Sn3Si2GeN8 (#8), at 10 GPa; DD-r2SCANH; theoretical Eg 3.11 eV
Ag2ZnSiS4 (#7), +3% uniaxial strain along [010], other dimensions held; HSE; theoretical Eg 2.88 eV [experiment: unstrained Ag2ZnSiS4 (Pc): optical gap = 3.28 eV]